Computed values

KPtIO6 (P312), at 600 K / r2SCAN / median free path (heat carriers): 14 nm / median speed (heat carriers): 2.8 km/s / median lifetime (heat carriers): 5.7 ps
Zn<sub>2</sub>TeSe (P-4m2, #115), at 300 K / r²SCAN+rVV10 / median free path (heat carriers): 140 nm / median speed (heat carriers): 2.1 km/s / median lifetime (heat carriers): 66 ps